Computed values

LDA run on TiCoGe (space group P6_3mc, No. 186), (10-10) surface plane, 3.4 Å thin film finished: net magnetic moment = 0.38 μB per atom
r²SCAN run on InNiO3 (space group Pnma, No. 62), (100) surface plane, 10.6 Å thin film (remark: doubtful: two programs disagree under PBEsol) finished: net magnetic moment = 0.20 μB per atom
HISS run on CoNi2 (space group Immm, No. 71), (001) surface plane, 14.7 Å thin film (remark: doubtful: the cells may be in different spin or electronic states, so their differences needn't come from the stated change) finished: net magnetic moment = 1.19 μB per atom
r²SCAN run on Ti4NbGa3 (space group I4/mcm, No. 140), (101) surface plane, 11.2 Å thin film finished: net magnetic moment = 0.43 μB per atom